DFT results

According to r2SCAN+U, La2NiMnO6 [C2] has an enthalpy of formation of -2.8 eV/atom.
At the r2SCAN+rVV10 level, Cu3SnS4 [Pmm2] shows a magnetic moment of 0.0 μ_B/atom.
According to r2SCAN+U, SrCuCrF₆ [P1̄] has a mass density of 3.94 g/cc and an E_hull (compound itself excluded from the hull) of 102 meV/atom.
According to DFT (PBEsol), SrCaFe₃RuSi₄ [P4/nmm] has a V/N of 16 Å³ per atom.